DFT results

Task: estimate the r²SCAN result for the (301) surface of Sr3GeO5 (I4cm) (remark: may be polar).
Answer: surface energy γ 1.06 J m-2

Task: estimate the r2SCAN+rVV10 result for a (101̄0) slab of AlTi₂N MAX phase.
Answer: surface energy γ 2.11 J m-2

Task: estimate the r²SCAN result for the (11-21) surface of Er3CuAl3Sn2 (P-62m).
Answer: surface energy γ 1.11 J m-2

Task: estimate the r²SCAN result for a (112̄4) slab of BaGaBO₃F₂ (P6₃/m).
Answer: surface energy γ 0.88 J m-2

Task: estimate the r²SCAN result for a (001) slab of InRb₂Ge₄As₇ (Cm) (remark: perhaps lowered by a distortion).
Answer: surface energy γ 0.23 J m-2

Q: What does r2SCAN+rVV10 give for the (211) surface of SrInBi2 (P4/mmm) (remark: perhaps lowered by a distortion)?
A: The surface energy γ is 0.54 J m-2.

Q: What does PBEsol give for a (221) slab of Heusler InNi₂Mg (spin polarization neglected)?
A: The surface energy γ is 1.50 J m-2.

Q: What does r²SCAN give for a (213̄0) slab of Fe₂Re₃Si₃ (P6₃/mcm)?
A: The surface energy γ is 2.39 J m-2.